Compound, System, Theory, Remark, Result
"Si(100)-(2×1), with one Cl on each dimer atom", "etch step (*Si)2(*SiCl)SiCl + HCl(g) → (*Si)2SiCl2 + *SiHCl (HCl breaking the Si-Si dimer bond), 1.18 nm² cell", ωB97M-V//r2SCAN+rVV10, not checked against measurements, "E_ads of the reactant prior to reaction (more negative = stronger binding) -0.15 eV; energy of reaction, separated reactants to product -0.20 eV"
α-cristobalite SiO₂(101) terminated by 4.9 non-geminal single silanol groups per nm², "reaction Hf-O-H* + LaCp3 → Hf-O-La(C5H5)2* + CpH (next cycle's ligand exchange; following O-H* + HfCl4 → O-HfCl3* + HCl and then O-HfCl3* + H2O → O-HfCl2(OH)* + HCl and then O-HfCl2(OH)* + H2O → O-HfCl(OH)2* + HCl and then O-HfCl(OH)2* + H2O → O-Hf(OH)3* + HCl; the grafted Hf is bonded to one O and one OH of the surface), surface supercell of 1.63 nm²", ωB97M-V//r2SCAN+rVV10, not checked against measurements, "adsorption energy before reaction, E(adsorbed) − E(separated) -1.61 eV; reaction energy ΔE, separated reactants → separated products -0.25 eV; best-site reaction energy including product desorption, from separated reactants to separated products (best of the sites found) -0.67 eV; energy of reaction from isolated reactants to adsorbed products, before any product desorbs -1.38 eV; energy cost of desorbing the gaseous product from the surface 1.13 eV"